Crystal, Space group, System, Method, Remark, Result, measured
BiVBr6, -, sheet, HSE, "doubtful: the run may have ended in a false, metastable or unconverged electronic or spin state", largest spin moment on one atom 2.059 μB, -
orthorhombic CaLaVO₄, "Aem2, no. 39", -, r²SCAN, -, largest spin moment on one atom 1.790 μB, -
hexagonal LaNi₄B, "P6/mmm, no. 191", -, GGA-PBE, -, largest spin moment on one atom 0.000 μB, -
rhombohedral Ti₃VO₆, "R3, no. 146", -, GGA-PBE, -, largest spin moment on one atom 1.807 μB, -
triclinic HgV₂P₄O₁₄, "P-1, no. 2", -, r²SCAN, -, largest spin moment on one atom 1.839 μB, -
tetragonal K₂CuCl₄, "P4/mmm, no. 123", cell parameters taken from K₂PdCl₄, r2SCAN+rVV10, -, largest spin moment on one atom 0.554 μB, -
CoBrCl, -, "freestanding sheet, biaxially strained in plane by +1.5%", GGA-PBEsol, -, "largest spin moment on one atom 2.444 μB; energy relative to the unstrained cell 2.583 meV/atom; mean in-plane stress, positive in tension 0.747 N/m", -
rhombohedral ReMnPt₄Ga₂, "R-3m, no. 166", under 1.5 GPa, r²SCAN, doubtful: the cell may not be fully relaxed, largest spin moment on one atom 3.915 μB, -
TiBrCl, P4/nmm, -, LDA+U, -, largest spin moment on one atom 1.667 μB, -
cubic ordered Os₂Al₀.₅Ga₀.₅O₄, "F-43m, no. 216", -, GGA-PBEsol, -, largest spin moment on one atom 0.611 μB, -
pyrophanite (manganese metatitanate), "R-3, no. 148", -3% biaxial strain parallel to (0001), PBE+U, -, largest spin moment on one atom 4.566 μB, "unstrained MnTiO3 (trigonal, R-3): ordered moment = 4.55 μB (for Mn, 4.2 K)"
Lu5Cr6In11, Amm2, -, GGA-PBE, -, largest spin moment on one atom 3.210 μB, -